DFT results

With rev-vdW-DF2//r2SCAN+rVV10, we obtain for HF-covered Si(111):H (one H atop each top-layer Si atom, 2.6 adsorbed HF per nm²) (1.15 nm² surface cell) (remark: a rebuilt layer, which a real surface needn't reach; r2SCAN+rVV10 missed its lab check on level shifts) a vacuum-level shift ΔE_vac from the unmodified surface, with the slab-interior potential as reference of 0.50 eV.